Calculated properties

| compound | case | theory | perpendicular kinetic energy E$_⊥$ of CH at 3.66 fs [eV] | perpendicular kinetic energy E$_⊥$ of CH at 8.2 fs [eV] | perpendicular kinetic energy E$_⊥$ of CH at 15.63 fs [eV] | perpendicular kinetic energy E$_⊥$ of CH at 26.13 fs [eV] | perpendicular kinetic energy E$_⊥$ of CH at 38.13 fs [eV] | perpendicular kinetic energy E$_⊥$ of CH at 50.13 fs [eV] |
|---|---|---|---|---|---|---|---|---|
| diamond(111), with one H on each top C atom | recoil ejection of CH from the surface, CH with 3 C-C bonds to the surface given 15.74 eV of translational energy straight out along the normal, its C starting 1.10 Å under the highest atom, single run in a 0.88 nm² cell at 0 K | r2SCAN molecular dynamics | 12.01 | 5.7 | 1.7 | 1.16 | 1.34 | 1.32 |